compound	symmetry	system	theory	remark	result
ordered HfSb₀.₂₅As₀.₅P₀.₂₅	P6̄m2, hexagonal	(112̄0) surface, 7.5 Å thick layer	HSE06 hybrid DFT	-	vacuum work function 4.08 eV
SnHgS₂	P1̄, triclinic	(100) surface, 7.5 Å thick layer	DFT-LDA	doubtful: this method may have relaxed the cell to another structure than the given one	surface formation energy 0.34 J/m²
TaRuCoZn	F4̄3m, cubic	(110) surface, 4.2 Å thick layer	BLYP	doubtful: it includes the strain energy of another functional's geometry	surface formation energy 1.77 J/m²
AgHgSI	P2₁2₁2₁, orthorhombic	(010) surface, 7.6 Å thick layer	HSEsol	-	calculated direct gap Eg,dir 2.806 eV
Na₄MgSi₂Se₆	C2, monoclinic	neutral interstitial Cu atom (Cuᵢ), pure-element reservoirs, 26-atom supercell	DFT-LDA	doubtful: it includes the strain energy of another functional's geometry	formation enthalpy 1.94 eV
Au₅Ag₄In₂	Pbam, orthorhombic	-	DFT (PBEsol)	-	enthalpy of formation -0.07 eV atom⁻¹
Ta2Mo3C2N3	P3m1	Nb substituting for Mo (site 1 of 3), 1 in 12	r2SCAN meta-GGA	-	unit-cell parameter a 2.925 Å; lattice parameter c 14.24 Å; avg. dopant–NN distance (6 neighbors) 2.212 Å; relative change in volume per atom 0.428 %
Mo₃Ir	Pm3̄n, cubic	Pb incorporated on the Ir sublattice (PbIr), doped with 12.5% lead	HSEsol	-	density of states N(E) averaged over approximately EF ± 0.4 eV 0.803 states/eV per atom
ScHf₂N₃	P3̄m1, trigonal	(101̄0) surface, 5.5 Å thick layer	r2SCAN+SOC	-	density of states N(E) averaged over approximately EF ± 0.2 eV 0.342 states/eV per atom
Nb₂In₅	-	(100) surface slab, ~10 Å thick, outermost In replaced by Al	HSE06 hybrid DFT	-	vacuum work function 3.93 eV
Cd₃S₂Te	Fdd2, orthorhombic	Bi incorporated on the Te sublattice (BiTe), 1 out of 4	vdW-DF-cx	-	calculated electronic gap between occupied and empty levels 0.000 eV
Bi₂Se₂Te	R3m, rhombohedral	freestanding sheet, 1-layer slab	r2SCAN+D4	-	average electron effective mass 0.12 m0
KGeH₃	P2₁/m, monoclinic	-	HSE06 hybrid DFT	-	calculated largest eigenvalue gap in the neighborhood of the Fermi level 3.183 eV; calculated electronic gap between occupied and empty levels 3.183 eV
TaNb3Rh12	Im-3m	-	MS1	-	enthalpy of formation -0.62 eV atom⁻¹
pseudowollastonite-type SrSiO₃	-	Cu incorporated on the Si sublattice (CuSi) (site 2 of 2), 1 out of 6	PBEsol+U	doubtful: the moment doesn't fit the electron count, so bands are partly filled on this k-mesh	total magnetization of the cell 1.217 μ_B; highest spin magnetic moment among all atomic sites 0.403 μ_B
MAX-phase Nb₂GaC	-	Cd incorporated on the Ga sublattice (CdGa), 1 out of 8	TM	-	density of states N(E) averaged over approximately EF ± 0.4 eV 0.401 states/eV per atom
Ba3SiO	Imma	neutral Ba vacancy (site 1 of 2), 30-atom cell	r2SCAN meta-GGA	doubtful: the moment doesn't fit the electron count, so bands are partly filled on this k-mesh	calculated electronic gap between occupied and empty levels 0.000 eV
FeCo₄Ni₈	C2/m, monoclinic	(100) surface, 11.7 Å thick layer	r2SCAN meta-GGA	-	surface formation energy 2.71 J/m²
ordered Mg₀.₅Zn₀.₅CN₂	P2/m, monoclinic	-	DFT (PBEsol)	doubtful	mh* (harmonic average over directions) 0.774 m0
Ta₂NbWRu₂	Cmmm, orthorhombic	(100) surface, 8.9 Å thick layer	WC	doubtful: it includes the strain energy of another functional's geometry	surface formation energy 2.92 J/m²
Ni3Ge2	R-3m	(0001) surface, 6.1 Å film	HSE06 hybrid DFT	-	calculated VBM–CBM gap 0.00 eV
matlockite-type BaFI	-	neutral interstitial F (Fᵢ), supercell of 24 atoms	DFT (PBEsol)	doubtful	total magnetization of the cell 0.333 μ_B; highest spin magnetic moment among all atomic sites 0.057 μ_B
Zr2Al3	Fdd2	Ni substituting for Al (10-fold site), 1 in 18	r2SCAN meta-GGA	-	unit-cell parameter a 9.566 Å; unit-cell edge length b 13.91 Å; lattice parameter c 5.546 Å; avg. dopant–NN distance (10 neighbors) 2.803 Å; relative change in volume per atom -0.902 %
ScAl2N3	P3m1	neutral Al vacancy (site 1 of 4), 48-atom cell, from the pure elements	optPBE-vdW	-	formation enthalpy 8.75 eV
rhombohedral Bi2Te3	R-3m	Ru substituting for Bi, 1 in 14	r2SCAN+rVV10+SOC	doubtful: it includes the strain energy of another functional's geometry	substitution energy 0.86 eV
BaThSb₂	R3̄m, rhombohedral	-	HSE06 hybrid DFT	-	calculated direct gap Eg,dir 0.730 eV
HfZrTi₄N₆	Cm, monoclinic	-	AM05	doubtful: it includes the strain energy of another functional's geometry	enthalpy of formation -1.80 eV atom⁻¹
SrAl₂As₂	P6₃/mmc, hexagonal	neutral interstitial Sr (Srᵢ), pure-element reservoirs, 40-atom supercell	r2SCAN meta-GGA	doubtful: it includes the strain energy of another functional's geometry	formation enthalpy 0.80 eV
Y₂Pt₂In₃	C2/m, monoclinic	(001) surface, 6.8 Å thick layer	r2SCAN meta-GGA	-	surface formation energy 1.03 J/m²
MgNi₂H₃	Cmce, orthorhombic	(110) surface, 9.9 Å thick layer	r2SCAN meta-GGA	-	vacuum work function 4.01 eV
AuGaSe₂	P4₂/m, tetragonal	neutral vacancy on the Ga sublattice (VGa), supercell of 32 atoms	HSE06 hybrid DFT	-	calculated largest eigenvalue gap in the neighborhood of the Fermi level 1.449 eV; calculated electronic gap between occupied and empty levels 0.080 eV; total magnetization of the cell 1 μ_B; highest spin magnetic moment among all atomic sites 0.234 μ_B
ordered In₁.₅Al₀.₅O₃	P6̄m2, hexagonal	neutral vacancy on the O sublattice (VO) (next to 4 In), pure-element reservoirs, 30-atom supercell	BEEF-vdW	doubtful: it includes the strain energy of another functional's geometry	formation enthalpy 3.29 eV